[DD-PBE0 on HSE06 geometries] monoclinic hafnium oxide, barium–lithium defect pair (Ba_Hf–Liᵢ), defect charge 0, electron spin 1/2, point symmetry ~C1 (remark: this charge is never the stable one): net spin on all the Ba atoms = 0.01 electrons, net spin on all the Hf atoms = -0.03 electrons, net spin on all the Li atoms = 0.00 electrons, net spin on all the O atoms = 1.02 electrons